Relaxed structures from a DFT study of these cases:
- an O vacancy with added 2 H near the interface of orthorhombic Hf0.5Zr0.5O2(100) on amorphous Al2O3
- an O vacancy near the interface of orthorhombic Hf0.5Zr0.5O2(100) on amorphous Al2O3

They can include metastable forms and reference structures, such as a clean host or a free molecule. Learned potentials proposed many of the starting structures, and made any amorphous part.

A periodic cell (Al54H2Hf25O180Zr25, charge +1, net moment 1 μB), relaxed in HSE06:
286
Lattice="11.3069 0 0 0.0483 11.343 0 0 0 24.4208" pbc="T T T"
O 6.204 1.596 0.106
O 7.103 3.968 0.082
O 3.619 8.178 0.111
O 7.532 8.671 0.094
O 4.48 10.776 0.089
O 1.392 3.394 0.184
O 4.694 4.491 0.226
O 8.624 6.109 0.175
O 10.066 10.08 0.386
O 8.938 2.187 0.463
O 11.129 6.464 0.515
O 1.794 10.995 0.523
Zr 6.398 11.112 0.943
Zr 4.138 6.384 1.047
Zr 1.9 1.634 1.143
Zr 8.858 4.261 1.153
Zr 11.087 8.319 1.226
Hf 1.067 5.068 1.418
Hf 9.851 0.624 1.548
Hf 5.53 3.046 1.465
Hf 7.542 7.221 1.5
Hf 3.232 9.735 1.453
O 3.766 1.83 1.816
O 8.142 10.962 1.961
O 10.635 4.05 2.079
O 1.52 8.618 2.07
O 5.911 6.2 2.236
O 9.433 7.936 2.419
O 0.395 1.155 2.496
O 2.78 5.657 2.52
O 5.065 10.229 2.465
O 7.29 3.425 2.575
O 6.04 1.226 2.709
O 3.837 8.014 2.73
O 1.606 3.412 2.797
O 8.348 5.681 2.8
O 10.536 10.307 2.867
O 0.358 6.423 3.095
O 7.08 8.56 3.1
O 2.627 10.962 3.112
O 9.374 1.787 3.204
O 4.864 3.966 3.214
Zr 4.325 0.649 3.715
Zr 8.775 9.671 3.699
Zr 11.125 2.903 3.778
Zr 2.089 7.441 3.777
Zr 6.569 5.142 3.858
Hf 7.538 1.856 4.075
Hf 3.055 4.097 4.109
Hf 9.863 6.385 4.075
Hf 5.306 8.662 4.076
Hf 0.783 10.909 4.095
O 3.174 2.037 4.639
O 0.924 8.875 4.647
O 7.708 11.127 4.633
O 9.996 4.355 4.676
O 5.436 6.632 4.71
O 0.13 1.294 5.131
O 2.393 5.838 5.117
O 9.194 8.118 5.088
O 4.676 10.402 5.115
O 6.918 3.552 5.189
O 5.788 1.312 5.374
O 1.295 3.555 5.41
O 8.077 5.848 5.394
O 3.529 8.14 5.366
O 10.355 10.386 5.438
O 8.824 2.049 5.827
O 4.327 4.316 5.841
O 11.11 6.595 5.808
O 6.6 8.872 5.814
O 2.077 11.108 5.831
Zr 1.933 1.794 6.4
Zr 8.719 4.096 6.408
Zr 4.198 6.385 6.393
Zr 10.975 8.647 6.384
Zr 6.482 10.913 6.38
Hf 9.96 0.632 6.72
Hf 5.463 2.889 6.735
Hf 0.932 5.149 6.709
Hf 7.721 7.435 6.721
Hf 3.247 9.71 6.732
O 3.759 1.734 7.319
O 10.547 3.999 7.315
O 6.048 6.28 7.269
O 1.501 8.627 7.294
O 8.285 10.843 7.314
O 0.434 1.129 7.743
O 2.693 5.69 7.693
O 7.228 3.432 7.765
O 9.482 7.978 7.764
O 5.021 10.232 7.798
O 6.123 1.166 8.032
O 8.41 5.687 8.013
O 3.888 7.971 7.967
O 10.609 10.23 8.029
O 1.585 3.402 8.051
O 0.324 6.3 8.436
O 9.377 1.787 8.487
O 4.874 4.002 8.489
O 7.132 8.538 8.51
O 2.671 10.812 8.51
Zr 2.076 7.39 8.942
Zr 4.38 0.572 9.037
Zr 11.09 2.877 9.037
Zr 6.572 5.179 9.012
Zr 8.824 9.733 9.053
Hf 9.85 6.416 9.338
Hf 0.804 10.807 9.294
Hf 7.563 1.88 9.394
Hf 3.074 3.984 9.375
Hf 5.325 8.562 9.445
O 5.307 6.558 9.843
O 3.188 1.952 9.948
O 0.801 8.788 9.879
O 10.086 4.407 10.024
O 7.708 11.176 9.983
O 2.34 5.7 10.218
O 0.148 1.192 10.313
O 7.018 3.625 10.34
O 9.274 8.153 10.43
O 3.238 8.109 10.544
O 8.046 5.927 10.576
O 4.736 10.329 10.553
O 5.736 1.36 10.709
O 1.283 3.439 10.711
O 10.322 10.436 10.668
O 8.871 2.091 11.137
O 6.744 8.843 11.142
O 4.33 4.242 11.221
O 11.025 6.645 11.234
O 2.043 10.886 11.201
Zr 1.878 1.525 11.516
Zr 3.931 6.359 11.541
Zr 8.606 4.191 11.648
Zr 11.068 8.738 11.618
Zr 6.542 10.872 11.708
Hf 0.745 5.04 11.841
Hf 7.945 7.456 11.955
Hf 10.017 0.721 12.053
Hf 3.423 9.489 12.104
Hf 5.282 2.745 12.214
O 5.94 6.605 12.367
O 10.406 4.141 12.667
O 2.215 6.014 12.692
O 8.469 10.78 12.653
O 3.391 1.969 12.767
O 1.43 8.601 12.841
O 0.389 1.644 12.911
H 6.177 5.819 12.878
O 7.067 3.42 12.969
O 8.277 5.764 13.149
O 6.105 0.886 13.201
O 9.536 8.192 13.225
O 5.279 9.717 13.264
O 10.943 10.38 13.302
O 3.794 7.684 13.376
H 7.236 8.099 13.741
O 9.433 1.985 13.856
Al 10.966 2.989 13.938
O 1.339 3.906 13.857
Al 5.572 7.818 13.863
O 2.915 10.435 13.884
Al 9.291 9.899 14.021
O 4.392 3.796 14.119
Al 2.061 7.162 14.076
Al 2.853 2.928 14.167
Al 1.239 9.924 14.241
Al 7.928 2.727 14.335
O 0.271 6.414 14.547
Al 6.516 0.241 14.795
Al 7.694 5.704 14.826
O 5.929 6.037 14.758
Al 10.145 7.397 14.807
Al 4.269 9.951 15.003
Al 4.447 5.156 15.2
O 7.973 10.48 15.171
O 2.745 5.808 15.305
O 1.672 8.438 15.317
O 8.142 4.108 15.43
Al 0.964 4.968 15.409
O 7.095 1.732 15.455
O 5.325 8.479 15.49
O 10.21 9.066 15.477
O 2.286 2.197 15.564
O 10.825 3.845 15.594
O 0.852 10.999 15.67
O 8.864 6.664 15.75
O 5.184 11.271 15.797
Al 1.669 0.969 16.535
O 3.314 9.936 16.527
Al 9.408 3.92 16.697
Al 11.145 9.986 16.678
O 4.438 4.882 16.948
Al 8.297 10.248 16.918
Al 6.14 8.124 17.026
Al 2.301 8.634 16.976
Al 7.366 1.936 17.158
O 1.193 5.221 17.231
O 9.11 2.275 17.327
O 7.872 8.609 17.342
O 6.665 6.423 17.415
Al 2.936 5.638 17.536
O 9.87 10.861 17.463
Al 4.398 11.01 17.483
O 7.342 0.231 17.698
Al 8.575 6.873 17.709
O 2.833 0.663 17.835
O 0.472 1.352 17.798
O 6.477 3.207 17.787
O 3.15 7.356 17.786
Al 5.947 4.823 17.896
O 0.83 9.17 17.871
O 5.368 9.402 17.944
O 9.057 5.072 17.982
Al 10.109 1.136 18.309
O 10.364 7.169 18.254
Al 0.226 5.851 18.592
O 5.113 0.334 18.97
Al 1.677 1.077 19.183
O 3.144 5.328 19.333
Al 0.089 8.324 19.329
Al 6.926 0.1 19.421
O 1.25 6.978 19.488
Al 5.037 9.189 19.63
O 5.893 4.899 19.662
O 8.013 6.789 19.708
O 10.232 2.137 19.814
O 1.711 2.831 19.77
O 10.884 4.743 19.794
Al 3.089 7.228 19.791
O 8.853 0.195 19.93
O 5.032 7.452 19.874
O 3.261 9.177 19.865
Al 9.077 5.129 19.972
O 0.56 11.179 20.001
O 9.862 8.893 20.149
O 6.856 1.619 20.337
O 8.138 3.705 20.319
Al 3.084 3.865 20.277
Al 6.339 6.42 20.34
Al 4.477 1.065 20.431
O 4.483 2.821 20.361
Al 0.123 3.213 20.434
O 6.439 10.037 20.35
O 2.804 0.517 20.488
Al 6.303 3.363 20.517
Al 8.63 1.988 20.637
Al 10.28 10.581 20.665
Al 2.085 10.225 20.751
O 0.851 8.927 20.984
Al 8.927 7.697 21.153
O 9.331 5.994 21.575
O 3.057 7.164 21.813
O 5.016 0.297 21.962
O 2.529 4.295 21.956
O 7.75 8.707 22.029
O 0.234 2.776 22.144
O 6.438 6.239 22.079
Al 6.33 10.301 22.106
O 6.272 3.504 22.315
O 8.757 2.055 22.402
Al 0.277 8.116 22.424
O 2.795 10.096 22.424
O 10.289 10.566 22.414
O 0.475 6.36 22.452
O 5.308 8.89 22.542
Al 2.133 5.905 22.652
Al 3.608 8.554 22.804
Al 1.806 2.986 22.939
O 9.87 7.987 22.906
Al 3.651 0.146 23.099
Al 6.599 7.772 23.103
Al 10.064 6.004 23.304
O 2.733 1.597 23.4
Al 7.343 2.485 23.446
Al 10.194 2.478 23.419
Al 6.062 4.974 23.417
Al 8.84 9.579 23.411
O 7.426 10.866 23.398
O 10.033 4.228 23.792
O 0.804 8.948 23.845
Al 0.231 10.684 23.83
O 11.123 1.102 24.247
O 5.918 6.683 24.329
O 2.417 5.83 24.381

A periodic cell (Al54H2Hf25O180Zr25), relaxed in HSE06:
286
Lattice="11.3069 0 0 0.0483 11.343 0 0 0 24.4208" pbc="T T T"
O 7.107 3.97 0.047
O 6.2 1.603 0.09
O 3.62 8.179 0.108
O 7.537 8.662 0.082
O 4.478 10.781 0.08
O 1.4 3.393 0.171
O 4.696 4.492 0.211
O 8.63 6.104 0.172
O 10.069 10.074 0.39
O 8.955 2.188 0.471
O 11.135 6.461 0.509
O 1.796 10.995 0.513
Zr 6.397 11.122 0.935
Zr 4.141 6.384 1.036
Zr 1.903 1.633 1.131
Zr 8.857 4.254 1.147
Zr 11.091 8.311 1.224
Hf 1.073 5.067 1.409
Hf 3.236 9.74 1.448
Hf 9.854 0.626 1.547
Hf 5.529 3.053 1.455
Hf 7.547 7.219 1.491
O 3.768 1.838 1.801
O 8.139 10.968 1.95
O 10.639 4.063 2.071
O 1.521 8.631 2.069
O 5.914 6.201 2.22
O 9.434 7.94 2.413
O 0.399 1.161 2.486
O 2.783 5.665 2.512
O 5.069 10.238 2.455
O 7.29 3.433 2.556
O 6.041 1.236 2.702
O 3.837 8.025 2.731
O 1.609 3.423 2.792
O 8.351 5.686 2.796
O 10.528 10.32 2.883
O 0.363 6.442 3.087
O 7.08 8.565 3.084
O 2.63 10.974 3.103
O 9.378 1.801 3.196
O 4.864 3.974 3.202
Zr 4.326 0.66 3.714
Zr 8.767 9.673 3.698
Zr 11.13 2.914 3.775
Zr 2.093 7.454 3.779
Zr 6.57 5.153 3.853
Hf 7.544 1.867 4.07
Hf 3.057 4.111 4.108
Hf 9.869 6.394 4.072
Hf 5.309 8.675 4.076
Hf 0.786 10.919 4.101
O 3.177 2.052 4.627
O 7.721 11.143 4.624
O 10.003 4.367 4.665
O 5.437 6.643 4.694
O 0.945 8.887 4.655
O 0.138 1.31 5.122
O 2.4 5.855 5.116
O 9.205 8.13 5.081
O 4.679 10.417 5.105
O 6.924 3.562 5.173
O 5.799 1.323 5.37
O 1.302 3.578 5.411
O 8.084 5.858 5.381
O 3.546 8.152 5.383
O 10.383 10.396 5.462
O 8.837 2.063 5.816
O 4.336 4.335 5.832
O 11.119 6.608 5.808
O 6.618 8.891 5.787
O 2.085 11.125 5.826
Zr 1.933 1.815 6.403
Zr 8.728 4.111 6.406
Zr 4.209 6.396 6.399
Zr 10.994 8.656 6.409
Zr 6.488 10.926 6.38
Hf 9.959 0.643 6.73
Hf 5.47 2.902 6.734
Hf 0.949 5.178 6.725
Hf 7.741 7.453 6.707
Hf 3.238 9.728 6.743
O 6.056 6.306 7.247
O 3.762 1.754 7.296
O 10.557 4.039 7.309
O 1.51 8.637 7.321
O 8.288 10.861 7.307
O 0.435 1.146 7.733
O 7.234 3.45 7.743
O 2.713 5.712 7.703
O 9.497 7.988 7.756
O 5.027 10.244 7.784
O 6.12 1.191 8.037
O 1.59 3.43 8.048
O 8.423 5.708 7.996
O 3.882 7.993 8.008
O 10.603 10.24 8.064
O 9.379 1.833 8.471
O 4.885 4.018 8.485
O 0.364 6.337 8.463
O 7.137 8.555 8.455
O 2.67 10.837 8.503
Zr 4.378 0.605 9.045
Zr 11.088 2.911 9.037
Zr 6.596 5.207 9.008
Zr 2.123 7.406 9.022
Zr 8.795 9.747 9.086
Hf 9.856 6.439 9.344
Hf 0.806 10.825 9.306
Hf 7.572 1.919 9.398
Hf 3.09 4.016 9.368
Hf 5.348 8.594 9.428
O 5.352 6.561 9.836
O 3.164 1.978 9.912
O 0.902 8.81 9.942
O 10.082 4.431 10.017
O 7.734 11.244 9.965
O 2.431 5.74 10.236
O 0.139 1.221 10.293
O 7.042 3.663 10.323
O 9.269 8.165 10.414
O 4.728 10.373 10.5
O 8.041 5.958 10.56
O 5.72 1.403 10.735
O 1.281 3.495 10.7
O 3.494 8.107 10.682
O 10.341 10.441 10.679
O 6.791 8.972 11.009
O 8.874 2.119 11.139
O 11.032 6.661 11.217
O 2.047 10.945 11.194
O 4.309 4.201 11.252
Zr 1.86 1.588 11.497
Zr 11.03 8.743 11.64
Zr 8.596 4.237 11.655
Zr 4.037 6.246 11.687
Zr 6.507 10.934 11.697
Hf 0.738 5.07 11.871
Hf 7.812 7.473 11.967
Hf 9.994 0.733 12.061
Hf 3.385 9.594 12.133
Hf 5.286 2.748 12.335
O 5.875 6.908 12.307
O 8.445 10.799 12.639
O 10.412 4.142 12.675
O 2.173 6.126 12.662
O 3.367 1.928 12.762
O 1.401 8.662 12.84
O 0.383 1.647 12.898
O 7.102 3.454 12.98
O 8.317 5.795 13.121
O 6.176 0.975 13.222
O 9.51 8.205 13.203
O 5.198 9.939 13.165
O 10.898 10.398 13.319
H 4.278 5.559 13.407
O 3.758 7.868 13.485
O 1.379 3.902 13.836
H 7.214 8.171 13.762
O 9.444 1.965 13.862
Al 10.979 2.981 13.938
Al 5.562 7.611 13.928
O 2.844 10.494 13.915
Al 9.243 9.896 14.009
Al 2.067 7.206 14.083
Al 2.846 2.828 14.209
Al 7.933 2.699 14.331
O 4.477 3.488 14.303
Al 1.186 9.941 14.252
O 0.245 6.407 14.504
Al 6.495 0.261 14.804
Al 7.722 5.667 14.777
O 6.003 6.034 14.841
Al 10.116 7.387 14.772
Al 4.262 9.933 14.942
Al 4.456 5.11 15.024
O 7.948 10.497 15.167
O 2.709 5.798 15.321
O 1.589 8.443 15.332
O 8.168 4.084 15.417
Al 0.96 4.977 15.382
O 5.388 8.522 15.444
O 7.1 1.734 15.48
O 10.154 9.048 15.474
O 2.145 2.158 15.566
O 10.835 3.839 15.579
O 8.866 6.634 15.743
O 0.791 10.973 15.698
O 5.15 11.276 15.774
O 3.314 9.9 16.489
Al 1.61 0.922 16.558
Al 9.422 3.912 16.687
Al 11.099 9.935 16.684
O 4.45 4.893 16.846
Al 8.28 10.249 16.906
Al 6.153 8.121 16.994
Al 2.273 8.636 16.965
Al 7.361 1.951 17.174
O 1.169 5.22 17.211
O 9.107 2.275 17.343
O 7.878 8.607 17.331
Al 2.939 5.638 17.411
O 6.66 6.44 17.457
O 9.849 10.842 17.475
Al 4.38 10.986 17.452
O 7.332 0.235 17.696
Al 8.569 6.86 17.687
O 2.802 0.618 17.832
O 0.445 1.331 17.831
O 6.464 3.207 17.826
O 3.126 7.351 17.758
Al 5.91 4.831 17.853
O 0.812 9.164 17.885
O 5.366 9.39 17.92
O 9.06 5.062 17.975
Al 10.081 1.116 18.326
O 10.358 7.159 18.26
Al 0.231 5.841 18.581
O 5.093 0.311 18.955
Al 1.662 1.06 19.191
O 3.14 5.311 19.256
Al 0.082 8.307 19.335
Al 6.909 0.089 19.409
O 1.245 6.965 19.493
O 5.864 4.904 19.636
Al 5.023 9.186 19.603
O 8.015 6.782 19.711
Al 3.087 7.203 19.73
O 10.218 2.13 19.828
O 1.702 2.817 19.764
O 10.882 4.735 19.788
O 3.248 9.17 19.838
O 8.847 0.19 19.927
O 5.017 7.451 19.861
Al 9.073 5.124 19.956
O 0.554 11.168 20.023
Al 3.077 3.868 20.23
O 9.858 8.885 20.153
O 6.845 1.61 20.325
O 4.469 2.811 20.326
O 8.124 3.704 20.308
Al 6.331 6.418 20.308
O 6.428 10.025 20.339
Al 4.467 1.056 20.414
Al 0.116 3.206 20.429
O 2.797 0.506 20.491
Al 6.287 3.363 20.464
Al 8.615 1.989 20.634
Al 2.081 10.208 20.745
Al 10.271 10.571 20.668
O 0.847 8.913 20.987
Al 8.921 7.683 21.145
O 9.334 5.982 21.571
O 3.062 7.154 21.806
O 5.014 0.293 21.949
O 2.528 4.291 21.926
O 7.753 8.707 22.02
O 0.228 2.773 22.141
O 6.435 6.241 22.055
Al 6.327 10.294 22.095
O 6.246 3.508 22.278
O 8.741 2.057 22.401
Al 0.276 8.103 22.425
O 2.798 10.082 22.416
O 10.274 10.559 22.418
O 0.476 6.349 22.45
O 5.309 8.886 22.541
Al 2.138 5.897 22.635
Al 3.61 8.54 22.794
Al 1.807 2.985 22.92
O 9.869 7.976 22.906
Al 3.647 0.139 23.083
Al 6.6 7.767 23.087
Al 10.064 5.996 23.296
O 2.731 1.593 23.385
Al 7.308 2.497 23.406
Al 10.186 2.474 23.418
Al 6.056 4.977 23.389
Al 8.839 9.572 23.407
O 7.418 10.86 23.392
O 10.035 4.224 23.786
O 0.803 8.943 23.842
Al 0.226 10.677 23.827
O 11.122 1.096 24.237
O 5.917 6.678 24.311
O 2.422 5.826 24.367

A periodic cell (Al54H2Hf25O180Zr25), relaxed in HSE06:
286
Lattice="11.3069 0 0 0.0483 11.343 0 0 0 24.4208" pbc="T T T"
O 6.193 1.6 0.096
O 7.098 3.968 0.072
O 3.614 8.178 0.118
O 7.544 8.657 0.088
O 4.473 10.778 0.092
O 1.381 3.394 0.165
O 4.689 4.493 0.219
O 8.621 6.101 0.168
O 10.069 10.072 0.395
O 8.938 2.183 0.467
O 11.125 6.455 0.508
O 1.79 10.995 0.523
Zr 6.389 11.123 0.95
Zr 4.134 6.384 1.05
Zr 1.892 1.641 1.137
Zr 8.856 4.254 1.151
Zr 11.086 8.305 1.228
Hf 1.066 5.064 1.413
Hf 5.523 3.048 1.462
Hf 7.54 7.213 1.498
Hf 3.227 9.738 1.46
Hf 9.848 0.619 1.553
O 3.76 1.828 1.802
O 8.134 10.959 1.957
O 10.635 4.05 2.07
O 1.513 8.623 2.074
O 5.908 6.189 2.227
O 9.428 7.932 2.417
O 0.393 1.15 2.491
O 2.776 5.655 2.518
O 5.06 10.231 2.468
O 7.285 3.424 2.568
O 6.035 1.226 2.701
O 3.829 8.015 2.736
O 1.606 3.407 2.776
O 8.346 5.677 2.79
O 10.518 10.314 2.89
O 0.356 6.429 3.085
O 7.07 8.557 3.087
O 2.623 10.956 3.119
O 9.37 1.791 3.197
O 4.856 3.961 3.206
Zr 4.319 0.65 3.723
Zr 8.76 9.662 3.704
Zr 11.127 2.897 3.776
Zr 2.084 7.446 3.787
Zr 6.566 5.139 3.856
Hf 7.537 1.855 4.077
Hf 3.046 4.098 4.106
Hf 9.861 6.384 4.072
Hf 5.299 8.665 4.086
Hf 0.778 10.902 4.113
O 3.157 2.037 4.621
O 7.717 11.131 4.635
O 9.991 4.351 4.659
O 5.427 6.63 4.694
O 0.928 8.869 4.659
O 0.127 1.294 5.127
O 2.387 5.843 5.118
O 9.192 8.117 5.082
O 4.668 10.406 5.123
O 6.913 3.549 5.184
O 5.787 1.31 5.356
O 1.286 3.566 5.389
O 8.076 5.842 5.369
O 3.538 8.137 5.388
O 10.375 10.377 5.477
O 8.82 2.039 5.824
O 4.319 4.317 5.822
O 11.101 6.594 5.805
O 6.605 8.879 5.789
O 2.073 11.103 5.837
Zr 1.911 1.798 6.4
Zr 8.725 4.095 6.399
Zr 4.204 6.376 6.395
Zr 10.98 8.643 6.429
Zr 6.479 10.918 6.384
Hf 5.46 2.889 6.731
Hf 0.93 5.161 6.712
Hf 7.738 7.438 6.696
Hf 9.932 0.611 6.756
Hf 3.235 9.716 6.756
O 6.051 6.276 7.235
O 3.759 1.726 7.272
O 10.54 4.032 7.3
O 1.508 8.62 7.317
O 8.266 10.814 7.329
O 0.421 1.105 7.738
O 2.704 5.679 7.702
O 7.234 3.443 7.767
O 9.482 7.968 7.754
O 5.039 10.219 7.817
O 6.123 1.183 8.015
O 1.537 3.394 8
O 8.421 5.695 7.975
O 3.891 7.971 8.012
O 10.578 10.212 8.097
O 0.364 6.331 8.447
O 7.119 8.493 8.448
O 9.364 1.818 8.465
O 4.875 4.001 8.453
O 2.676 10.797 8.516
Zr 4.379 0.605 9.044
Zr 11.057 2.887 9.043
Zr 6.604 5.187 8.982
Zr 2.127 7.399 9.027
Zr 8.729 9.716 9.14
Hf 3.04 4.023 9.291
Hf 9.863 6.416 9.323
Hf 0.797 10.818 9.304
Hf 7.548 1.943 9.411
Hf 5.341 8.589 9.439
O 3.094 1.936 9.825
O 5.324 6.505 9.822
O 0.936 8.81 9.949
O 10.025 4.418 9.97
O 7.765 11.304 9.973
O 2.4 5.754 10.234
O 0.152 1.202 10.304
O 6.962 3.673 10.384
O 9.34 8.133 10.411
O 8.03 5.977 10.541
O 4.756 10.354 10.542
O 5.718 1.428 10.683
O 1.241 3.495 10.667
O 3.532 8.071 10.679
O 10.352 10.428 10.704
O 6.959 9.066 10.9
O 8.918 2.144 11.117
O 4.074 4.106 11.079
O 11.1 6.639 11.226
O 2.084 10.928 11.228
Zr 1.916 1.585 11.484
Zr 4.167 6.141 11.622
Zr 11.066 8.735 11.639
Zr 8.611 4.257 11.658
Zr 6.53 11.001 11.683
Hf 0.83 5.076 11.873
Hf 7.846 7.509 11.938
Hf 10.036 0.756 12.047
Hf 3.412 9.544 12.126
O 5.866 7.173 12.217
Hf 5.33 2.989 12.254
H 5.553 4.922 12.427
O 3.411 2.025 12.727
O 10.443 4.173 12.651
O 2.375 5.986 12.716
O 8.479 10.848 12.653
O 1.454 8.611 12.836
O 0.426 1.683 12.88
O 7.24 3.36 12.964
O 8.273 5.821 13.095
O 6.124 0.969 13.203
O 9.547 8.22 13.197
O 5.268 9.812 13.203
O 10.954 10.389 13.317
O 3.79 7.789 13.504
H 7.301 8.171 13.782
O 9.517 1.96 13.904
Al 11.002 3.014 13.921
O 1.373 3.926 13.872
Al 5.596 7.848 13.853
O 2.897 10.468 13.91
Al 9.277 9.923 14.003
Al 2.117 7.198 14.065
Al 2.867 2.899 14.166
O 4.403 3.761 14.188
Al 1.229 9.934 14.249
Al 8.007 2.7 14.355
O 0.289 6.431 14.483
Al 7.66 5.724 14.743
O 5.909 6.104 14.717
Al 6.507 0.282 14.777
Al 10.138 7.404 14.763
Al 4.282 9.96 14.982
Al 4.465 5.188 15.183
O 7.975 10.522 15.169
O 2.754 5.829 15.338
O 1.631 8.446 15.329
O 8.132 4.139 15.4
Al 0.972 5.005 15.393
O 7.118 1.746 15.472
O 2.287 2.161 15.547
O 5.417 8.566 15.47
O 10.181 9.067 15.48
O 10.829 3.896 15.575
O 8.861 6.655 15.711
O 0.843 10.99 15.691
O 5.179 11.3 15.789
Al 1.688 0.944 16.529
O 3.333 9.92 16.515
Al 9.399 3.98 16.654
Al 11.133 9.966 16.677
O 4.464 4.912 16.936
Al 8.309 10.28 16.905
Al 6.179 8.157 17.004
Al 2.293 8.643 16.97
Al 7.374 1.958 17.168
O 1.189 5.236 17.222
O 9.125 2.323 17.281
O 7.905 8.635 17.34
O 6.677 6.455 17.41
Al 2.941 5.651 17.496
O 9.886 10.894 17.469
Al 4.413 11.004 17.47
O 7.373 0.257 17.723
Al 8.584 6.886 17.675
O 2.838 0.636 17.837
O 0.51 1.39 17.785
O 6.488 3.226 17.806
O 3.134 7.366 17.791
Al 5.965 4.849 17.887
O 0.824 9.173 17.881
O 5.382 9.402 17.943
O 9.037 5.09 17.973
Al 10.147 1.199 18.218
O 10.367 7.167 18.25
Al 0.229 5.847 18.59
O 5.119 0.333 18.961
Al 1.691 1.069 19.183
O 3.136 5.323 19.309
Al 0.09 8.321 19.335
Al 6.931 0.088 19.439
O 1.241 6.968 19.504
Al 5.024 9.185 19.621
O 5.898 4.915 19.655
O 8.008 6.798 19.712
O 10.205 2.093 19.783
O 1.699 2.821 19.772
O 10.87 4.717 19.769
Al 3.082 7.222 19.778
O 5.019 7.451 19.878
O 3.252 9.175 19.857
O 8.782 0.154 20.039
Al 9.065 5.128 19.957
O 0.564 11.182 20.008
O 9.868 8.891 20.151
O 6.823 1.625 20.337
O 4.473 2.829 20.347
O 8.141 3.691 20.31
Al 3.07 3.866 20.263
Al 6.337 6.434 20.34
Al 4.496 1.07 20.426
Al 0.096 3.183 20.412
O 6.411 10.028 20.358
O 2.818 0.514 20.488
Al 6.298 3.372 20.497
Al 8.607 1.959 20.639
Al 10.269 10.587 20.67
Al 2.085 10.225 20.752
O 0.856 8.924 20.987
Al 8.925 7.695 21.147
O 9.335 5.988 21.563
O 3.058 7.16 21.817
O 2.515 4.292 21.945
O 5.019 0.302 21.968
O 7.751 8.71 22.025
O 0.211 2.759 22.126
O 6.441 6.244 22.078
Al 6.329 10.298 22.111
O 6.261 3.516 22.301
O 8.741 2.055 22.402
O 0.473 6.357 22.449
Al 0.274 8.115 22.424
O 2.797 10.093 22.424
O 10.3 10.555 22.422
Al 2.13 5.901 22.649
O 5.308 8.889 22.556
Al 3.607 8.55 22.809
Al 1.787 2.978 22.92
O 9.867 7.98 22.903
Al 3.649 0.146 23.096
Al 6.603 7.773 23.105
Al 10.061 5.997 23.297
O 2.719 1.594 23.387
Al 7.323 2.492 23.432
Al 10.18 2.471 23.42
Al 6.057 4.979 23.413
Al 8.842 9.575 23.413
O 7.423 10.86 23.407
O 10.028 4.222 23.784
O 0.805 8.938 23.849
Al 0.233 10.677 23.837
O 11.117 1.098 24.246
O 5.912 6.684 24.326
O 2.415 5.829 24.378
